DFT results

r2SCAN+rVV10+SOC run on monoclinic Zr2Ta2WC5 (C2/m) finished: density of states within about 0.4 eV of the Fermi level = 0.266 states/eV per atom
SG4 run on monoclinic ordered Sn0.125Ge0.75Si0.125 (Pm), In_Sn, 1 of 4 replaced finished: computed gap between filled and empty levels = 0.000 eV
r2SCAN meta-GGA run on orthorhombic BaMgH4 (Cmcm), Bi_Mg, 1 of 8 replaced finished: substitution energy = 3.87 eV
HSE06 hybrid DFT run on β-magnesium molybdate, Zn_Mg (site 2 of 2), 1 of 4 replaced (remark: doubtful: it includes the strain energy of another functional's geometry) finished: substitution energy = 3.09 eV
PBEsol+D3(BJ) run on hexagonal Cu3In (0001) (P63/mmc), film thickness 10.7 Å finished: density of states within about 0.2 eV of the Fermi level = 0.358 states/eV per atom
HISS run on trigonal Li2UBr6 (P-31c), atomically thin sheet, 2 layers thick (remark: not the ground state) finished: ionization potential = 8.63 eV
DFT (PBEsol) run on hexagonal Mg6In2Ga (10-10) (P-62m), film thickness 13.9 Å finished: surface energy = 0.70 J/m²
DFT (PBEsol) run on trigonal Nb2Ru (10-10) (P-3m1), film thickness 3.9 Å finished: surface energy = 2.81 J/m²
r2SCAN meta-GGA run on RhIn5 (Pmma), Zn substituting for In (site 1 of 4), 1 in 20 finished: substitution energy = 0.07 eV
r2SCAN meta-GGA run on Ta2W6NbMo (Amm2) finished: transverse speed of sound in a polycrystal = 2.650 km/s, elastic Debye temperature = 347.5 K
DFT (PBEsol) run on orthorhombic ordered Mg0.2Cd0.4Hg0.4Te (100) (Imm2), film thickness 9.2 Å finished: ionization potential = 5.21 eV
r2SCAN+SOC run on LaY5As6 (C2/m), (010) surface, 12.3 Å film finished: density of states within about 0.2 eV of the Fermi level = 0.164 states/eV per atom
PBEsol+DMFT run on monoclinic RhCuSe4 (100) (P2/m), film thickness 4.8 Å finished: computed band gap = 0.00 eV
DFT (PBEsol) run on hexagonal TaVGe (P-62m) finished: volume = 15.0 Å³ per atom
DFT (PBEsol) run on tetragonal Ca5AuZn4 (P4/mmm), V_Zn^{0} (site 1 of 2), simulation box of 40 atoms finished: density of states within about 0.4 eV of the Fermi level = 0.683 states/eV per atom
HSE12s+SOC run on LaPdGaAl2 (Imm2), (010) surface, 8.7 Å film (remark: doubtful: it includes the strain energy of another functional's geometry) finished: surface energy = 1.27 J/m²
SOGGA run on trigonal Cu2SnBi (10-10) (P-3m1), film thickness 11.0 Å finished: density of states within about 0.2 eV of the Fermi level = 0.329 states/eV per atom
HISS run on Na2SrCoO4 (I-4), (100) surface, 14.2 Å film finished: largest spin moment on one atom = 2.337 μB
rev-vdW-DF2 run on tetragonal SrNi4In2 (I4/mcm), Pb_In, 1 of 8 replaced finished: density of states within about 0.4 eV of the Fermi level = 0.936 states/eV per atom
DFT (PBEsol) run on hexagonal Cu6InSn (11-20) (P-6m2), film thickness 5.4 Å finished: density of states within about 0.2 eV of the Fermi level = 0.360 states/eV per atom
r2SCAN+SOC run on orthorhombic SrPd2Sb (Pnma) finished: density of states within about 0.4 eV of the Fermi level = 0.304 states/eV per atom
r2SCAN meta-GGA run on trigonal Sc3PtZn3Si2 (P31m), Xe_i^{0}, simulation box of 27 atoms finished: density of states within about 0.4 eV of the Fermi level = 0.339 states/eV per atom
HSE06 hybrid DFT run on TiRh4Al5 (P4/mmm) (remark: doubtful: it includes the strain energy of another functional's geometry) finished: formation energy = -1.17 eV per atom
HSE06+D3(BJ) run on monoclinic ZrPtSSe3 (Pm), S_Se^{0} (site 3 of 3), 24-atom supercell, elemental reference states (remark: doubtful: it includes the strain energy of another functional's geometry) finished: formation energy = -0.33 eV
HSE06 hybrid DFT run on monoclinic Ca2Zn2AsPH2 (Cm) finished: computed band gap = 1.66 eV
PBEsol+DMFT run on orthorhombic Ba2CuO3 (Immm), As_O (next to 2 Cu), 1 of 15 replaced (remark: doubtful: differences from other cells or methods may come from unequal k-meshes, smearings or other settings) finished: largest lasting moment of a d shell in the paramagnet = 0.009 μB, largest instantaneous moment of a d shell = 0.449 μB
r2SCAN meta-GGA run on antiferroelectric sodium cyanide (001), film thickness 9.7 Å finished: surface energy = 0.49 J/m²
DFT (PBEsol) run on hexagonal Ta3B2As (P63/mmc), As_B^{0}, 36-atom supercell, elemental reference states finished: formation energy = 2.30 eV
HSE06 hybrid DFT run on tetragonal SrMg2Ir2 (I4/mmm) finished: computed band gap = 0.00 eV
HISS run on trigonal ordered In0.25Al0.75P0.25As0.75 (11-20) (P3m1), film thickness 10.1 Å finished: computed band gap = 2.24 eV
r2SCAN meta-GGA run on trigonal Hf3Ti2VN6 (P3m1), v_N^{0} (site 4 of 6), simulation box of 48 atoms finished: mean outward shift of the defect site's first shell of neighbours = 0.041 Å, largest shift of a host atom = 0.076 Å
HSE06 hybrid DFT run on tetragonal BaLaNiRuO6 (100) (I-4), film thickness 11.1 Å finished: ionization potential = 6.27 eV